Calculated properties

[r2SCAN meta-GGA] CaSc2Te4 (space group Pnma, orthorhombic): magnetic moment = 0.00 μ_B/atom
[r2SCAN meta-GGA] La2Ni4ZnGe3 (space group P-4m2, tetragonal): magnetic moment = 0.00 μ_B/atom
[r2SCAN+rVV10] wurtzite-stannite Cu2CdGeS4 (space group Pmn21, orthorhombic): magnetic moment = 0.00 μ_B/atom
[r2SCAN+rVV10] AlGeTe3 (space group R-3, rhombohedral): magnetic moment = 0.00 μ_B/atom